First-principles data

compound & space group & functional & remark & electronic density of states near the Fermi level (within about 0.4 eV) [states/eV per atom] & spin polarization near the Fermi level [%] & largest atomic spin magnetic moment [Bohr magnetons] & mixing enthalpy with respect to I4/mmm Mn₂AlSi and I4/mmm Mn₂GaSi [meV/atom] \\
\hline
GaAl₂Mn₆Si₃ & Immm, orthorhombic & HSE06 hybrid DFT & doubtful: it relaxed to a cell whose proportions differ from the given one's by over 8% & 0.446 & -37.21 & 4.002 & 0.064 \\